First-principles data

Formula & Space group & Case & Theory & Result \\
\hline
ordered In$_{0.5}$Al$_{0.5}$As & P3m1 & (11$\bar{2}$0) slab, 12.4 Å thick layer & HLE16 & electron affinity χ 4.74 eV \\
TiTaPtAl$_3$ & Amm2 & - & DFT-PBEsol & E$_f$ -0.55 eV/atom \\